Computed values

orthorhombic indium(I) tetrafluoroborate (InBF4) [#62]; r2SCAN; a-axis hole mass m_h,a: 5.2 m0; hole effective mass along b: 8.7 m0; m*_h,∥c: 17 m0
orthorhombic Ba2HCl3 [#72]; r2SCAN+rVV10; a-axis hole mass m_h,a: 2.3 m0; m*_h,∥c: 8.8 m0; hole effective mass along b: 32 m0